Calculated properties

According to LAK on r2SCAN geometries, an In atom (neighbours O at 2.06, 2.10, 2.15, 2.19 and 2.21 Å; nearest metal Ga at 2.99 Å; 2.48 Å from the defect) at an O vacancy (charge +1; the missing O was bonded to 1 In, 1 Ga and 1 Zn; nearest metals Zn at 1.7 Å, Ga at 2.1 Å, In at 2.5 Å, Ga at 3.2 Å and Ga at 3.5 Å) in non-crystalline InGaZnO4 formed by cooling at 270 kelvin per picosecond (remark: not checked against measurements; a learned potential made the glass; the isotropic part lacks core polarization; this form is never the stable one in HSE06) has an isotropic ¹¹⁵In HFCC of 26.0 MHz, a smallest-magnitude principal value of the ¹¹⁵In hyperfine tensor of 14.0 MHz, a principal hyperfine parameter A_ii of ¹¹⁵In (second largest in magnitude) of 15.0 MHz and a largest-magnitude principal value of the ¹¹⁵In hyperfine tensor of 48.0 MHz.